Within ωB97X-D3(BJ), gaseous Co(acac)(CO)⁺ (quartet, cation of: (acetylacetonato)(carbonyl)cobalt) is found to have a distance from central Co to ligand O of 1.845 angstrom, a distance from central Co to ligand C of 2.065 angstrom, a bond angle ∠(C–Co–O) of 126 degrees and an O–Co–O interatomic angle of 100 degrees.